DFT results

1. SiH(NMe2)3 adsorbed on hydroxylated monoclinic HfO2(-111), with 2.3 terminal OH, 2.3 bridging OH and 2.3 H2O per nm², coverage 0.76 per nm², intact: ωB97M-V//r²SCAN+rVV10 (remark: not checked against measurements) energy of adsorption, negative when adsorption is favorable -0.99 eV
2. WSi2 (space group I4/mmm), Pd on W's site at the stacking fault on (110), with a shift of 1/4[1-11]: DFT (r2SCAN) Q_Bader(Pd), site nearest the fault plane -0.65 e, distance between palladium and its closest atom, for Pd on the site nearest the fault plane 2.48 Å, Bader charge of Pd far from the fault -0.59 e, shortest bond length of Pd in the bulk-like region away from the fault 2.621 Å, defect relaxation volume away from the fault, in the bulk-like region 2.5 Å^3
3. layered hexagonal AlN doped with 16.7 cat% Lu, held flat, fully relaxed, single Al40Lu8N48 SQS: HSE06 on r²SCAN+rVV10 geometries (remark: this method missed its lab check) theoretical energy band gap (counting any defect levels) 3.60 eV
4. Cl-covered cubic TaN(100) at a coverage of 1.3 Cl atoms/nm², starting from the clean surface, A = 0.77 nm² per surface cell: r²SCAN+rVV10 (remark: the starting surface has a lower form) ⟨q_Bader⟩, added Cl, CN_Ta = 1 -0.69 e, d_Cl-Ta (avg.), added Cl bound to 1 Ta 2.415 Å